| crystal | symmetry | case | method | remark | result |
|---|---|---|---|---|---|
| Sc4FeAl3 | P4/mmm | - | DFT (r2SCAN) | the magnetic order is undecided | total magnetic moment per atom 0.12 μB per atom |
| CaB5O7F3 | Cmc21 | - | DFT (r2SCAN) | - | E_form -2.94 eV/atom |
| (101)-oriented FePtSb4 surface | P2/m | - | DFT (r2SCAN) | - | surface energy γ 0.99 J m⁻² |
| Ba2Ir3O8 | R-3m | - | DFT (r2SCAN) | - | mean atomic volume 15.3 Å3/atom |
| W2Si | Fddd | - | DFT (PBEsol) | - | modulus of rigidity 156 GPa; E 398 GPa |
| (1-20)-oriented TiSn15H64 surface | P1 | - | r²SCAN+rVV10 | - | surface energy γ 0.08 J m⁻² |
| NiAgSn2 | P-3m1 | (0001) surface, no spin | DFT (r2SCAN) | - | electron work function 4.02 eV |
| cerium disilicide | I41/amd | - | DFT (r2SCAN) | - | compression modulus 80 GPa |
| Cd5ZnO6 | C2/m | - | the study of doping limits (r²SCAN, against HSE06's band edges) | - | n-type doping limit below the conduction band minimum -1.78 eV; p-type dopability limit above the valence band edge 0.67 eV; lesser of the p-type doping limit above E_V and the n-type doping limit below E_C -1.78 eV |
| TaCu3 | Pmmn | - | DFT (r2SCAN) | - | E_form 0.10 eV/atom |
| K3Ir2Zn7 | I4/mmm | - | r²SCAN+rVV10 | - | equilibrium crystal shape (ECS) elongation 1; ECS flatness 2.833; area fraction of the dominant facet family in the Wulff shape 60 %; weighted surface energy of the Wulff shape 0.43 J m⁻²; formation energy of a 5-nanometer particle 0.110 eV/atom |
| K2NiF4-type C2S | I4/mmm | Fe in an interstitial position | the study of a defect (r²SCAN, against HSE06's band edges) | - | defect formation energy for a midgap Fermi level, minimized over the allowed atomic chemical potentials 6.16 eV; midgap interstitial formation energy E_form relative to the elemental phase 6.16 eV |